First-principles data

## La₄PdO₈ (space group Cmmm)
DD-r2SCANH results
theoretical smallest direct gap: 3.445 eV

## HgB₂GeO₆ (space group R3̄), -2.25% biaxial strain in the (11-20) plane, other dimensions held
PET-OMAD-S (machine-learned potential) results
energy relative to the unstrained cell: 11.29 meV/atom
mean in-plane stress, positive in tension: -8.530 GPa